Simulation summary

Calculations on reconstructed α-cristobalite SiO₂(101) bearing NH₂, after substitution of 4.9 NH₂/nm² by F (1.63 nm² surface cell) with r2SCAN+rVV10 (remark: a rebuilt layer, which a real surface needn't reach; the surface is metastable, as it has a lower form) yield a number of broken back bonds in the cell of 4.